DFT results

- ZrSn2Se6 in #164, P substituting for Se (site 3 of 3), 1 in 24: HSE06+D3(BJ) (remark: doubtful) net spin moment of the cell 1 μB
- RbLiCrO4 in #159, neutral missing Cr atom, 42-atom cell: r2SCAN+rVV10 net spin moment of the cell 6 μB, largest spin moment on one atom 1.435 μB